r2SCAN0 gives Sc8VSi7O28 [#8] a calculated energy gap of 4.32 eV.
r2SCAN gives SrCaMgSi2O7 [P21] a bulk elastic modulus of 93 GPa.
HSE06 gives ZnAl10O16 [#160] a calculated energy gap of 6.41 eV.
RPBE gives a (01-12)-oriented surface of Sc3AsTe2 [#166] an E_ads of CO (RPBE) of -0.68 eV.
r2SCAN predicts that InAlN2 [#33] has an average electron effective mass of 0.23 m₀.
r2SCAN predicts that TiCo4Ga3 [#229] has a volume per atom of 12.0 Å³ per atom.
r2SCAN+D4 gives a (001)-oriented surface of VSe2I2 [#12] an E_vac − E_VBM of 5.69 eV.
r2SCAN+rVV10 gives LiSbF6 [R-3] a bulk elastic modulus of 27 GPa.